* Al2NiTm in Cmcm: r²SCAN width of hyperbolic range 0.00 eV, mean interband ε2 from 800 to 2500 nm 27
* NaClO4·2H2O in P-1: r²SCAN+rVV10 shifted to the HSE06 gap onset of direct absorption at 1 per μm 8.16 eV, theoretical onset above band gap 0.58 eV, onset of direct absorption at 10 per μm 9.47 eV, direct absorption at 589 nm 0.00 per μm, efficiency of an ideal solar cell 0.5 μm thick by direct absorption 0.0 %